PET-OMat-S (machine-learned potential) gives SnC5Si2 (space group Cm) a cell volume per atom of 10.9 Å^3/atom.